{"compound": "Fe8Co2GaSn", "space_group": "I4/mmm, tetragonal", "method": "HSE", "remark": "doubtful: it relaxed to a cell whose proportions differ from the given one's by over 8%", "E_form [eV per atom]": -0.06}
{"compound": "CaCd2As2", "space_group": "I4/mmm, tetragonal", "system": "fixed CaAg2As2 cell", "method": "r²SCAN", "c-axis resistivity scaling figure of merit (ρ_0λ) [10⁻¹⁶ Ω m²]": 15.97}
{"compound": "Hf3Ru2Fe", "space_group": "P4/mmm", "method": "GGA-PBEsol", "magnetic moment per atom [μB per atom]": 0.02}
{"compound": "Ga3AlP2Sb2", "space_group": "Cmm2, orthorhombic", "system": "under uniaxial strain of +1.5% in the [001] direction", "method": "HSE", "cell length a [angstrom]": 8.158, "unit-cell parameter b [angstrom]": 8.162, "cell length c [angstrom]": 5.913, "density [g/cm^3]": 4.569, "nearest-neighbor distance averaged over all atoms [angstrom]": 2.474, "minimum first-shell coordination distance d_min of P [angstrom]": 2.423}
{"compound": "ZnIn2S2Se2", "space_group": "P1", "method": "HSE", "calculated lowest direct bandgap [eV]": 2.186}
{"compound": "CuSbSn", "space_group": "F-43m, cubic", "method": "PET-OMAD-S (machine-learned potential)", "remark": "without LO-TO splitting", "highest optical phonon frequency at Γ [1/cm]": 112}
{"compound": "Fr2AgInCl6", "space_group": "Fm-3m, cubic", "method": "r²SCAN+D3(BJ)", "static dielectric constant κ": 7.9}
{"compound": "Ru2CuAl", "space_group": "P4/mmm, tetragonal", "method": "r²SCAN-L", "E_form [eV per atom]": -0.15}
{"compound": "Cu3Ir4Sn2", "space_group": "P-3m1, trigonal", "system": "fixed Cu3Ir4Ge2 cell", "method": "HISS", "calculated energy band gap [eV]": 0.00}
{"compound": "SrAgCuZn", "space_group": "R3m, rhombohedral", "method": "GGA-PBEsol", "bulk modulus B_0 [GPa]": 50}
{"compound": "Sc2AsPO6", "space_group": "R3m", "method": "LDA", "bulk modulus B_0 [GPa]": 100}
{"compound": "Al4NP2As", "space_group": "P-4m2, tetragonal", "method": "LAK", "electron effective mass m* [mₑ]": 0.27}
{"compound": "AsCl2Br", "space_group": "P1, triclinic", "system": "at 6 GPa", "method": "rVV10", "volume per atom [Å³ per atom]": 23.6}
{"compound": "double perovskite Ba2YSbO6", "method": "AK13", "calculated lowest direct bandgap [eV]": 4.689}
{"compound": "ZnLaYAl", "space_group": "F-43m, cubic", "method": "HSE", "E_form [eV per atom]": -0.43}
{"compound": "TaMoSi", "space_group": "Fmmm, orthorhombic", "method": "GGA-PBEsol", "density of states within about 0.2 eV of the Fermi energy [states/eV per atom]": 0.795, "Voigt–Reuss–Hill shear modulus [GPa]": 114.7, "E_VRH [GPa]": 296.9, "ħω_p (directional average) [eV]": 4.031, "product of resistivity and electron mean free path, averaged over directions [10⁻¹⁶ Ω m²]": 10.43, "VRH Poisson's ratio": 0.294}
{"compound": "Br3F", "space_group": "Cmc21", "system": "at 2 GPa", "method": "DD-r²SCANH", "calculated energy band gap [eV]": 3.29}
{"compound": "Y4Co2Pt2BC", "space_group": "I4/mmm, tetragonal", "method": "GAM", "E_form [eV per atom]": -0.15}
{"compound": "AgCu3Ga2", "space_group": "P3m1, trigonal", "system": "fixed AgCu3Al2 cell", "method": "r²SCAN", "phonon-limited basal-plane resistivity at 300 K [μΩ·cm]": 7.404, "c-axis electron-phonon resistivity at 300 K [μΩ·cm]": 8.616, "λ": 0.457, "electron mean free path λ (300 K) [nm]": 11.36}
{"compound": "Sc2CCl2", "space_group": "R-3m", "method": "r²SCAN+D3(BJ)", "calculated energy band gap [eV]": 1.14}
{"compound": "WRuRhPt", "space_group": "Pmmm", "system": "on the lattice of NbRuRhPt", "method": "LDA", "density of states within about 0.2 eV of the Fermi energy [states/eV per atom]": 0.824, "mean magnitude of the group velocity on the Fermi surface [10⁵ m/s]": 3.696}
{"compound": "TaIr", "space_group": "P4/mmm, tetragonal", "system": "uniaxial strain ∥ [100]: +1.5%, transverse dimensions constant", "method": "GGA-PBEsol", "remark": "without LO-TO splitting", "highest optical phonon frequency at Γ [1/cm]": 171}
{"compound": "Cd3Zn3S2Te4", "space_group": "P3m1, trigonal", "system": "[1-100]–[0001] shear strain: +1.12%", "method": "HSE", "calculated lowest direct bandgap [eV]": 0.911, "energy difference ΔE with respect to the unstrained lattice [meV per atom]": 0.179, "stress in shear [GPa]": 0.178}
{"compound": "LiGaSeS", "space_group": "I212121, orthorhombic", "method": "HSEsol", "volume per atom [Å³ per atom]": 21.0}
{"compound": "In2Al3P4Sb", "space_group": "Cm, monoclinic", "method": "GGA-PBEsol", "remark": "without LO-TO splitting", "highest optical phonon frequency at Γ [1/cm]": 424}
{"compound": "Ir4NiAu", "space_group": "P4/mmm, tetragonal", "method": "GAM", "volume per atom [Å³ per atom]": 14.5}
{"compound": "TiNi5", "space_group": "Cmmm, orthorhombic", "system": "uniaxial strain ∥ [001]: -3%, transverse dimensions constant", "method": "MACE-MPA-0 (machine-learned potential)", "energy difference ΔE with respect to the unstrained lattice [meV per atom]": 8.398, "uniaxial stress (tension positive) [GPa]": -8.086}
{"compound": "BiSb3S4Te2", "space_group": "Cm, monoclinic", "system": "under uniaxial strain of +2% in the [010] direction", "method": "HISS", "calculated energy band gap [eV]": 1.04}
{"compound": "germanium diselenide", "space_group": "C2221, orthorhombic", "system": "fixed SiSe2 cell", "experiment": "unstrained GeSe2 (P21/c): band gap 2.5 eV (crystalline)", "method": "PBEsol+D3(BJ)", "calculated lowest direct bandgap [eV]": 1.242}
{"compound": "Al2PSb", "space_group": "Pmc21", "system": "+0.5% biaxial strain in the (001) plane", "method": "PET-OMat-S+D3(BJ) (machine-learned potential)", "directionally averaged lattice thermal conductivity κ_L at 300 K [W/mK]": 24.68, "average lattice thermal conductivity of the isotopically pure crystal at 300 K [W/mK]": 25.00}
{"compound": "ScZrN2", "space_group": "P4/mmm, tetragonal", "system": "under uniaxial strain of -1.5% in the [110] direction", "method": "r²SCAN", "cell length a [angstrom]": 3.193, "cell length c [angstrom]": 4.545, "density [g/cm^3]": 5.886, "nearest-neighbor distance averaged over all atoms [angstrom]": 2.237, "minimum first-shell coordination distance d_min of N [angstrom]": 2.237, "largest N–ligand distance in the first coordination shell [angstrom]": 2.278}
{"compound": "InSbS4", "space_group": "P2/m, monoclinic", "system": "uniaxial strain ∥ [010]: -1.5%, transverse dimensions constant", "method": "HSE06+D3", "remark": "without LO-TO splitting", "highest optical phonon frequency at Γ [1/cm]": 365}